- L21 Co2FeAl, substitutional W impurity at the Co site, substitution level 1/16: PBEsol+DMFT largest long-lived d-shell local moment in the paramagnetic state 2.522 Bohr magnetons, largest instantaneous d-shell moment m_inst 2.745 Bohr magnetons
- Li2TaO3 (space group Fddd), Cd substituting for Li (site 1 of 2), 6.25% Cd: r2SCAN unit cell dimension a 6.254 Å, b lattice parameter 8.514 Å, lattice parameter c 17.57 Å, average distance from the dopant site to its 6 nearest neighbors 2.238 Å, relative change in volume per atom 2.212 %
- TeO2 (space group C2/c), substitutional Se impurity at the Te site, substitution level 1/8: r2SCAN+rVV10 ΔE_sub 1.4 eV
- ZrSbSe (space group Immm), (100) surface, 9.4 Å film: r2SCAN average DOS within approximately ±0.2 eV of the Fermi level 0.141 states/eV per atom
- HgTlCl, slab model of the (100) surface, slab thickness of about 9 Å, surface indexed in the ordered cell: HISS VBM depth below vacuum 5.2 eV
- Ru5PdGa6 (space group C2/m), substitutional Pb impurity at the Ga site (next to 6 Ga, 1 Pd and 7 Ru), substitution level 1/12: HSE06 ΔE_sub 2.2 eV
- HfMoN2 (space group P-6m2), neutral B interstitial, 32-atom supercell, referenced to the pure elements: r2SCAN-L (remark: doubtful: it includes the strain energy of another functional's geometry) formation enthalpy 1.2 eV
- Ag2CrO2 (space group P-3m1), (10-10) face, film thickness 7.6 Å: PBEsol net magnetic moment μ 0.5 μB/atom